With AMSET without the carriers' screening of phonons (r2SCAN's bands fitted to HSE06's, with spin-orbit coupling), we obtain for orthorhombic Al2Ca3Sb4 in No. 58 (temperature: 900, bands: hse06, carriers: holes, doping: 19) a p-type carrier mobility at 900 K computed with AMSET of 35 cm² V⁻¹ s⁻¹, a second-best-axis μp at 900 K computed with AMSET of 23 cm² V⁻¹ s⁻¹, a relative contribution of polar optical phonons to hole scattering in the pure crystal at 900 K of 98 %, an intrinsic hole–polar-phonon scattering rate at 900 K of 151.4 per ps, a μh (p = 10¹⁹ cm⁻³, 900 K, AMSET) of 31 cm² V⁻¹ s⁻¹ and a p-type conductivity at p = 10¹⁹ cm⁻³ and 900 K (AMSET) of 52 S/cm. Calculations on tetragonal Ag2CaGeTe4 in No. 121 (temperature: 900, bands: hse06, carriers: holes, doping: 19) with AMSET without the carriers' screening of phonons (r2SCAN's bands fitted to HSE06's, with spin-orbit coupling) yield a p-type carrier mobility at 900 K computed with AMSET of 11 cm² V⁻¹ s⁻¹, a second-best-axis μp at 900 K computed with AMSET of 11 cm² V⁻¹ s⁻¹, a relative contribution of polar optical phonons to hole scattering in the pure crystal at 900 K of 85 %, an intrinsic hole–polar-phonon scattering rate at 900 K of 149.3 per ps, a μh (p = 10¹⁹ cm⁻³, 900 K, AMSET) of 10 cm² V⁻¹ s⁻¹ and a p-type conductivity at p = 10¹⁹ cm⁻³ and 900 K (AMSET) of 16 S/cm. With AMSET without the carriers' screening of phonons (r2SCAN's bands fitted to HSE06's, with spin-orbit coupling), we obtain for Y3AgCuAuTe6 in P1 a p-type carrier mobility at 900 K computed with AMSET of 26 cm² V⁻¹ s⁻¹, a peak thermoelectric power factor (PF) for holes calculated with AMSET at 900 K of 13.2 μW/(cm K²), a Seebeck coefficient calculated with AMSET at 900 K and a hole concentration of 10¹⁹ cm⁻³ of 344 μV/K, a dimensionless figure of merit at 900 K, optimized over hole concentration, for an assumed phonon thermal conductivity of 0.63, a second-best-axis μp at 900 K computed with AMSET of 28 cm² V⁻¹ s⁻¹ and an intrinsic hole–polar-phonon scattering rate at 900 K of 156.7 per ps. Calculations on cubic CuIr4Li3Si4Ti4 in No. 215 (temperature: 900, bands: hse06, carriers: holes, doping: 19) with AMSET without the carriers' screening of phonons (r2SCAN's bands fitted to HSE06's, with spin-orbit coupling) yield a p-type carrier mobility at 900 K computed with AMSET of 9 cm² V⁻¹ s⁻¹, a second-best-axis μp at 900 K computed with AMSET of 9 cm² V⁻¹ s⁻¹, a relative contribution of polar optical phonons to hole scattering in the pure crystal at 900 K of 99 %, an intrinsic hole–polar-phonon scattering rate at 900 K of 158.4 per ps, a μh (p = 10¹⁹ cm⁻³, 900 K, AMSET) of 9 cm² V⁻¹ s⁻¹ and a p-type conductivity at p = 10¹⁹ cm⁻³ and 900 K (AMSET) of 14 S/cm. With AMSET without the carriers' screening of phonons (r2SCAN's bands fitted to HSE06's, with spin-orbit coupling), we obtain for CuHgZnInTe4 in I-4 (temperature: 900, bands: hse06, carriers: holes, doping: 19) a p-type carrier mobility at 900 K computed with AMSET of 27 cm² V⁻¹ s⁻¹, a second-best-axis μp at 900 K computed with AMSET of 26 cm² V⁻¹ s⁻¹, a relative contribution of polar optical phonons to hole scattering in the pure crystal at 900 K of 92 %, an intrinsic hole–polar-phonon scattering rate at 900 K of 113.8 per ps, a μh (p = 10¹⁹ cm⁻³, 900 K, AMSET) of 25 cm² V⁻¹ s⁻¹ and a p-type conductivity at p = 10¹⁹ cm⁻³ and 900 K (AMSET) of 40 S/cm. With AMSET without the carriers' screening of phonons (r2SCAN's bands fitted to HSE06's, with spin-orbit coupling), we obtain for Ag2ZnGeS4 in P-42m (temperature: 900, bands: hse06, carriers: holes, doping: 19) a p-type carrier mobility at 900 K computed with AMSET of 3 cm² V⁻¹ s⁻¹, a second-best-axis μp at 900 K computed with AMSET of 3 cm² V⁻¹ s⁻¹, a relative contribution of polar optical phonons to hole scattering in the pure crystal at 900 K of 88 %, an intrinsic hole–polar-phonon scattering rate at 900 K of 339.7 per ps, a μh (p = 10¹⁹ cm⁻³, 900 K, AMSET) of 2 cm² V⁻¹ s⁻¹ and a p-type conductivity at p = 10¹⁹ cm⁻³ and 900 K (AMSET) of 4 S/cm. With AMSET without the carriers' screening of phonons (r2SCAN's bands fitted to HSE06's, with spin-orbit coupling), we obtain for rhombohedral ordered LiHf0.5Ti0.5RhGe0.5Si0.5 in No. 160 (temperature: 900, bands: hse06, carriers: holes, doping: 19) a p-type carrier mobility at 900 K computed with AMSET of 8 cm² V⁻¹ s⁻¹, a second-best-axis μp at 900 K computed with AMSET of 8 cm² V⁻¹ s⁻¹, a relative contribution of polar optical phonons to hole scattering in the pure crystal at 900 K of 91 %, an intrinsic hole–polar-phonon scattering rate at 900 K of 151.6 per ps, a μh (p = 10¹⁹ cm⁻³, 900 K, AMSET) of 7 cm² V⁻¹ s⁻¹ and a p-type conductivity at p = 10¹⁹ cm⁻³ and 900 K (AMSET) of 12 S/cm. With AMSET without the carriers' screening of phonons (r2SCAN's bands fitted to HSE06's, with spin-orbit coupling), we obtain for orthorhombic silicon(II) sulfide (SiS) in No. 36 a p-type carrier mobility at 900 K computed with AMSET of 18 cm² V⁻¹ s⁻¹, a peak thermoelectric power factor (PF) for holes calculated with AMSET at 900 K of 11.1 μW/(cm K²), a Seebeck coefficient calculated with AMSET at 900 K and a hole concentration of 10¹⁹ cm⁻³ of 407 μV/K, a dimensionless figure of merit at 900 K, optimized over hole concentration, for an assumed phonon thermal conductivity of 0.70, a second-best-axis μp at 900 K computed with AMSET of 8 cm² V⁻¹ s⁻¹ and an intrinsic hole–polar-phonon scattering rate at 900 K of 171.0 per ps.